First-principles data

DFT (PBEsol) gives the (001) face of Pt3Au in C2/c, No. 15 (9.1 Å thick layer) a mean distance to the nearest neighbour of 2.745 Å, a distance between the film's outermost nuclei of 7.173 Å and a shortest distance between two atoms of 2.694 Å.

r²SCAN+rVV10 gives the (001) face of copper (14.3 Å thick layer) a surface energy of 2.06 J/m2. Experimentally, Cu (Fm-3m) has a mean surface energy of 1.67 J/m².

HSE06@PBE predicts that a neutral missing oxygen atom (site 2 of 3) in ordered Sn0.75Ge0.25O2 in Cmmm, No. 65 (24 atoms per supercell) has a calculated widest gap near the Fermi level of 2.670 eV and a calculated gap between filled and empty levels of 2.670 eV.

HSE06@PBE predicts that CsPbCl2F in Cmmm, No. 65 has a calculated band gap of 3.28 eV.